With rev-vdW-DF2, we obtain for the band of the O-H stretch of weakly hydrogen-bonded OH bonded to Si (the higher in wavenumber of 2 such; 2 modes per cell) at the reacting site before the step Ge-O-H* + HfCl4 → Ge-O-HfCl3* + HCl (earlier: GeCl4 binds at O-H and loses Cl as HCl, then H2O replaces the grafted group's Cl with OH, releasing HCl (three times)) on hydroxylated (101) face of α-cristobalite SiO2 with 4.9 OH nm⁻² present as single silanols (in-plane cell area of 1.6 nm²) (remark: such values missed their lab check in r2SCAN+rVV10) an intensity-weighted harmonic frequency ΣI_iω_i/ΣI_i of 3626 1/cm.